Computed values

According to DFT-r2SCAN, RuSb₂Y (101) (P4/nmm) (11.8 Å thick film) has an electronic DOS in a window of about ±0.2 eV centered on the Fermi energy of 0.360 states/eV per atom.
According to DFT-HSE06, CGe₂ (I4₁/amd) has an electronic DOS in a window of about ±0.2 eV centered on the Fermi energy of 0.051 states/eV per atom.
According to DFT-PBEsol, Al₅Ni₂Ti (100) (I4/mmm) (7.8 Å thick film) has an electronic DOS in a window of about ±0.2 eV centered on the Fermi energy of 0.541 states/eV per atom.
According to DFT-PBEsol, the (001) surface of IrPd8 (I4/mmm) (7.7 Å film) has an electronic DOS in a window of about ±0.2 eV centered on the Fermi energy of 1.977 states/eV per atom.